Computed values

[r2SCAN+U] MnPdF4 (P21/c, no. 14): calculated density = 5.35 g/cm3, energy relative to competing phases = 17 meV/atom
[DFT-r2SCAN] Sm2Mg5Ni2Cd (P4/m, no. 83): calculated density = 5.09 g/cm3, energy relative to competing phases = 30 meV/atom, Fermi-level density of states = 0.60 per eV per atom
[DFT-r2SCAN] SrO2 (I4/mmm, no. 139): calculated density = 4.76 g/cm3, energy relative to competing phases = 9 meV/atom, cohesion energy = 4.58 eV/atom; vs measured: density 4.78 g/cm³
[DFT-r2SCAN] KNbWO6 (Ima2, no. 46): calculated density = 4.86 g/cm3, energy relative to competing phases = 11 meV/atom, cohesion energy = 6.18 eV/atom
[DFT-r2SCAN] MgBeH4 (I-4, no. 82): calculated density = 0.94 g/cm3, energy relative to competing phases = 35 meV/atom, cohesion energy = 2.62 eV/atom
[r2SCAN+rVV10] Cr2H3(NH2)3 (R3m, no. 160): calculated density = 1.99 g/cm3, cohesion energy = 3.37 eV/atom
[DFT-r2SCAN] Cs5Au3Sn2 (P-4, no. 81): calculated density = 5.11 g/cm3, cohesion energy = 2.34 eV/atom
[r2SCAN+rVV10] CsCl-type TlI: calculated density = 7.50 g/cm3, energy relative to competing phases = 9 meV/atom, cohesion energy = 2.62 eV/atom; vs measured: density 7.45 g/cm³ (cubic, calculated from crystal structure), cohesive energy 98.9 kcal/mol (CsCl type)
[r2SCAN+rVV10] CsK4Br5 (Pmmn): calculated density = 3.06 g/cm3, energy relative to competing phases = 19 meV/atom, cohesion energy = 3.16 eV/atom
[DFT-r2SCAN] GaNbMoO7 (R3, no. 146): calculated density = 3.22 g/cm3, energy relative to competing phases = 33 meV/atom, cohesion energy = 5.81 eV/atom
[DFT-r2SCAN] A15 Mo3Os (Pm-3n, no. 223): calculated density = 12.94 g/cm3, energy relative to competing phases = 26 meV/atom, cohesion energy = 6.24 eV/atom, Fermi-level density of states = 0.909 per eV per atom; vs measured: density 13.1 g/cm³ (approximate)
[r2SCAN+rVV10] K2CuFeI6 (P21/c, no. 14): calculated density = 4.73 g/cm3, cohesion energy = 2.74 eV/atom
[DFT-r2SCAN] Li3AlP2 (Ibam, no. 72): calculated density = 1.86 g/cm3, energy relative to competing phases = 70 meV/atom, cohesion energy = 3.31 eV/atom; vs measured: Li3AlP2 (orthorhombic): density 1.866 g/cm³ (X-ray density)
[r2SCAN+U] LiNiMnO4 (Imma, no. 74): calculated density = 4.60 g/cm3
[r2SCAN+U+rVV10] BeCrCl4 (I4/mcm, no. 140): calculated density = 2.09 g/cm3, energy relative to competing phases = 72 meV/atom
[r2SCAN+U] LiZnNiF6 (Cmmm): calculated density = 4.24 g/cm3
[r2SCAN+U] InBr (Cmcm, no. 63): calculated density = 4.97 g/cm3; vs measured: density 4.96 g/cm³ (orthorhombic, 298 K)
[DFT-r2SCAN] Mg4SnTe2 (P3m1, no. 156): calculated density = 3.62 g/cm3, energy relative to competing phases = 55 meV/atom, cohesion energy = 2.76 eV/atom
[r2SCAN+U] fluorite UO2: calculated density = 10.86 g/cm3, energy relative to competing phases = -150 meV/atom; vs measured: density 10.6 g/cm³ (uraninite)
[r2SCAN+D4] Li4BiCuS4 (P-3m1, no. 164): calculated density = 4.06 g/cm3
[DFT-PBE] BaFe2O4 (C2, no. 5): calculated density = 4.55 g/cm3, energy relative to competing phases = -79 meV/atom, cohesion energy = 5.31 eV/atom; vs measured: BaFe2O4 (hexagonal, P63/mmc): density 4.78 g/cm³ (298 K, X-ray)
[r2SCAN+rVV10] ThIrBr (P-3m1, no. 164): calculated density = 10.03 g/cm3, energy relative to competing phases = 66 meV/atom, cohesion energy = 6.47 eV/atom
[DFT-r2SCAN] V4C3H2 (R-3m, no. 166): calculated density = 5.56 g/cm3, energy relative to competing phases = 42 meV/atom, cohesion energy = 5.64 eV/atom, Fermi-level density of states = 0.42 per eV per atom
[DFT-PBE] BaSrEr2Se3S2 (Cmc21, no. 36): calculated density = 5.56 g/cm3